- Ta₂O₅ (amorphous, 4.7 surface OH per nm²), surface O atom (bonded to 2 Ta, and to Al of the adsorbate; 1.7 Å below the adsorbate-free surface's top heavy atom) beside the adsorbed product of the step O-AlMe(OiPr)* + H2O → O-Al(OH)(OiPr)* + CH4 (earlier: AlMe2(OiPr) monomer binds at O-H and loses Me as CH4), coverage 0.79 per nm²: HSE06 ΔSCF on r2SCAN+rVV10 geometries (remark: its lab check passed, but had no case like this; one small patch, and a learned potential made the glass; the surface is metastable, as it has a lower form; the product may have lower forms) O 1s BE (vs. E_vac of the adsorbate-free surface, one-point calibration to experiment) 535.44 eV, O 1s binding energy shift relative to the substrate peak 0.12 eV
- ordered Mg₀.₁₂₅Zn₀.₈₇₅Se [F4̄3m, cubic], zirconium atom occupying a zinc lattice site (Zr_Zn), an ordered alloy, on the 4b site with 4 Se neighbours at a mean 2.47 Å: HSE 300 K emission peak width (FWHM) for capture of a VBM hole by the +1 charge state 0.32 eV
- F-43m InP with [Ga_In] = 1.2×10²¹ cm⁻³ (6.25% of In sites), periodic array of neutral dopants, at the undoped r2SCAN+rVV10 lattice, no spin-orbit coupling: HSE06 on r2SCAN geometries (remark: not checked against measurements) impurity scattering potential for electrons (rms matrix element times cell volume) at q = 1.07 Å⁻¹ and 0.81 eV from the conduction band edge 28 eV Å³
- monoclinic ZrO2 [P21/c], La on Zr's site next to Nb on Zr's site, charge -1, spin 1/2, about C1 symmetry, nucleus: Nb with 7 O at 1.98 to 2.29 Å, part of the defect and with the most spin: PBEsol on HSE06 geometries (remark: transition-metal guests' couplings missed their lab check; much of the isotropic part may be the PAW potential's error; the PAW potential put a test molecule's isotropic part far off; the orbital term is left out, and may be large) ⁹³Nb Fermi contact hyperfine coupling a_iso -133 MHz
- normal spinel Al₂MgO₄, interstitial nickel (Niᵢ): G0W0 from r2SCAN + r2SCAN relaxation energies (remark: a lower state may be missing; less sure for a partly filled d or f shell; the host's gap may be too narrow; not converged with the cell's size; not checked against measurements) E(+/0) - E_VBM 6.01 eV
- rock-salt MgO with 4 Zn for Mg in 16 formula units, one quasi-random cell, stress-free, space group Fmm2, pseudocubic axes a ≤ b ≤ c: LDA (remark: not checked against measurements) lattice parameter along the a axis 4.176 Å, b-axis length 4.176 Å, lattice constant c 4.176 Å, V_cell/Z 18.20 Å^3
- gaseous Cu(acac)(PMe3), name: (acetylacetonato)(trimethylphosphine)copper: ωB97M-V//ωB97X-D3(BJ) (remark: not checked against measurements; the double hybrid and the other functionals disagree) vertical IE 7.23 eV, adiabatic ionization energy 6.62 eV
- monoclinic (P21/c) Hf₀.₅Zr₀.₅O₂ where Al occupies 6.25% of the cation sites and H occupies 3.12% of the anion sites, stress-free, one quasi-random Hf15Zr15Al2O62H2 cell: HSE (remark: not checked against measurements) calculated bandgap (counting any defect levels) 5.2 eV
- α-Al₂O₃, interstitial tungsten (Wᵢ), charge +2, spin 1, about S6 symmetry, nucleus: W with 6 O at 2.08 Å and 2 Al at 2.31 Å, part of the defect and with the most spin: DD-PBE0 on HSE06 geometries local spin population from Voronoi analysis 1.459 electrons
- ruthenium impurity in the Σ = 5 (001) twist grain boundary of bcc molybdenum, substituting for Mo, 1.01 solute atoms per nm²: r2SCAN + Landauer transport (remark: this method missed its lab check on pure metals' clean boundaries; may not be converged) change in specific resistance relative to the clean grain boundary 0.030 fΩ m², area-normalized resistance 1.15 fΩ m², 1 − T̄ (T̄ = mean electron transmission probability) 58.7 %, Landauer G/A 0.5105 ×10¹⁵ S/m²
- amorphous Ga-Zn-O with Ga:Zn = 1:5, O atom (bonded to 4 Zn; 3.87 Å from the defect) at interstitial H (charge +1; as a hydroxyl; nearest metals Zn at 2.5 Å, Ga at 2.5 Å, Zn at 2.5 Å, Zn at 2.6 Å and Zn at 2.7 Å): LAK on r2SCAN geometries (remark: such values missed their lab check; a learned potential made the glass) nuclear quadrupole coupling constant C_Q of ¹⁷O -1.97 MHz
- zincblende InP, phosphorus self-interstitial (Pᵢ), charge +1, Cs symmetry, local vibrational mode: the highest of 7 found about its light atoms: PBEsol at r2SCAN's lattice harmonic vibrational frequency (64-site supercell, single k-point) 424 1/cm
- NbC [Fm3̄m, cubic], vanadium diffusing interstitially: PBEsol on r2SCAN geometries (remark: not checked against measurements; the ideal crystal is unstable in this method) 3D migration barrier 0.94 eV, highest saddle-point energy along the V diffusion path relative to bulk V 7.42 eV
- low quartz (SiO₂), sodium-sulfur pair (Naᵢ–S_O), charge 0, spin 1/2, about C1 symmetry, nucleus: S with 2 Si at 2.06 to 2.24 Å and 1 Na at 2.69 Å, part of the defect, 2.24 Å from the atom with the most spin: PBEsol on HSE06 geometries C_Q(³³S) -18.4 MHz, local spin population from Voronoi analysis 0.029 electrons
- GaSb [F4̄3m, cubic], cadmium on the gallium sublattice at the Ga-core 90° Shockley partial dislocation, Burgers vector 1/6⟨112⟩, line along ⟨110⟩, glide plane (111), core structure: glide set, with the double-period reconstruction, one defect per 17.3 Å of line: HSE06 on r2SCAN geometries (remark: the same calculation in r2SCAN missed its lab check in Si; includes the potential of a charged line, which depends on the cell; an electronic state is unsure) defect–dislocation interaction energy, attraction counted as positive, Fermi energy 0.1 eV above the valence band edge 0.57 eV, defect–dislocation interaction energy, attraction counted as positive, Fermi energy 0.68 eV above the valence band edge 0.16 eV
- amorphous-phase La₂Si₂O₇, one He atom, at one cell's bottleneck, in a ring of 2 La, 2 Si and 4 O atoms, centred 1.91 Å from the nearest atom of the undisturbed glass, closest contact He to O 2.24 Å: transition-state theory on r2SCAN+rVV10 (remark: not checked against measurements; a learned potential made the glass; uncertain by an order of magnitude or more; a real film may be far more permeable) log10 P at 25 °C for that cell (dilute-gas permeability P in mol/(m·s·Pa)) -30.1, log10 P at 200 °C for that cell (dilute-gas permeability P in mol/(m·s·Pa)) -23.8, log10 P at 400 °C for that cell (dilute-gas permeability P in mol/(m·s·Pa)) -20.6, log10 P at 900 °C for that cell (dilute-gas permeability P in mol/(m·s·Pa)) -17.3
- amorphous Ga-Zn-O with Ga:Zn = 1:2, Zn atom (bonded to 4 O; 3.54 Å from the defect) at an O vacancy (charge +2; the missing O was bonded to 1 Ga and 2 Zn; nearest metals Zn at 2.0 Å, Ga at 2.0 Å, Zn at 2.2 Å, Ga at 3.2 Å and Zn at 3.2 Å): HSE06 on r2SCAN geometries (remark: such values missed their lab check; a learned potential made the glass; includes a lasting rearrangement of the glass; the sign means little, as η is near 1) ⁶⁷Zn NQCC (C_Q) -28.7 MHz
- threefold-coordinated Si atom (O_3≡Si•) near the interface of SiO₂ on Si(001) (model 3), 3.6 Å into the amorphous SiO2 from interface 2, total charge 0, reaction: Si• + H2O → Si-OH + H: LC-ωPBE (remark: one path at one site in one model; the bonds that change differ from those named; the products have a lower arrangement; not checked against measurements) activation energy of the reverse reaction 1.10 eV
- amorphous In-Zn-O with In:Zn = 1:5, O atom (neighbours Zn at 2.01 Å (which has 4 O), Zn at 2.01 Å (4 O), In at 2.16 Å (5 O), In at 2.27 Å (6 O)), defect-free, quenched sample 1, 1 eV broadening, energy scale calibrated to ZnO's measured peak: LAK with a full core hole on r2SCAN geometries (remark: such values missed their lab check; a learned potential made the glass) O K-edge absorption onset at a cross section of 0.25 Mb 531.65 eV, centre of gravity of the oxygen K-edge X-ray absorption spectrum over 528–548 eV 538.22 eV, position of the 1st of 2 absorption peaks at the O K edge 533.8 eV, hν at the 2nd of 2 O K-edge absorption maxima 536.8 eV
- the reaction MoBr4* → MoBr3* + Br* on Si-terminated Mo3Si(110) precovered with 14.8 H per nm², 1.35 nm² cell: harmonic transition-state theory on RPBE//rev-vdW-DF2 (remark: the layer rearranges into a higher form than its reference, and a lower one may exist; may be too fast, as any rise to the separated fragments isn't counted) decadic logarithm of the reactive sticking coefficient at 300 °C in the absence of blocking by the layer -1.3
- the aqueous cleavage of the Si-N bond of Si(NH2)2-NH in the ring Si(NH2)2NH(SiH2NH)3 (a cluster model of silicon nitride) by HF2⁻, 3 further explicit waters, etchant at 1 mol/L, an alternative to the lowest path found, associative path: LC-ωPBE-D3(BJ)/SMD//B3LYP-D4 (remark: this method missed its lab check; ωB97M-V's Si-N barriers are far below those from measured etch rates) Gibbs energy of activation at 25 °C taken as the largest increase from the reactants or any preceding minimum 60.1 kJ/mol
- Zn–O cleavage by HF(aq) in Zn(OH)(H₂O)₂–OSn(OH)₃ (In, Ga, Zn or Sn oxide model cluster, e.g. for IGZO or ITO), 3 further explicit waters, etchant at 1 mol/L, a path on which the metal first binds the new group: LC-ωPBE-D3(BJ)/SMD//B3LYP-D4 (remark: this method missed its lab check; the change with temperature is unreliable; the metal has fewer neighbors than in many solids, so may react far more easily than its film; the metal may hold too few waters; ωB97M-V's barriers on metals are below measured ones; forms with a further bridge, which can be much lower, were left out) log10 of the per-bond transition state theory rate in s⁻¹ at 80 °C in 1 M etchant 6.6
- amorphous Si₃N₄ (F: 4.3 nm⁻², NH: 4.3 nm⁻²), surface Si atom (bonded to 3 N, and to F of the adsorbate; 2.1 Å below the adsorbate-free surface's top heavy atom) beside reacted WF6 (split into F5W (on N) and F (on Si)), coverage 0.86 per nm²: r2SCAN+rVV10 (remark: one small patch, and a learned potential made the glass; the surface is metastable, as it has a lower form; other products may be lower) shortest Si-N bond distance 1.70 Å, longest Si–N bond 1.71 Å, Si–F bond length to the adsorbate 1.60 Å
- dissociation of adsorbed RhCl₃ into adsorbed RhCl₂ and adsorbed Cl on Si-terminated MnP-type RhSi(011) (axes b < a < c) precovered with 12.6 Si atoms/nm², 1.58 nm² cell: harmonic transition-state theory on rev-vdW-DF2 (remark: this method missed its lab check on clean surfaces' barriers; the surface itself rearranges; the layer rearranges into a higher form than its reference, and a lower one may exist; it may split as it lands; the search may have missed a lower arrangement of the layer; only an estimate, as no saddle converged; may be too fast, as any rise to the separated fragments isn't counted) log10 of the forward rate coefficient in s⁻¹ at 200 °C 8.1, log10 of the forward rate coefficient in s⁻¹ at 300 °C 8.8, log10 of the forward rate coefficient in s⁻¹ at 400 °C 9.3